DFT results

PtN2O2 (space group No. 166), at 3 GPa
functional: rev-vdW-DF2
volume: 12.7 Å³ per atom

rhodium monoboride (space group No. 109)
functional: BEEF-vdW
volume: 10.5 Å³ per atom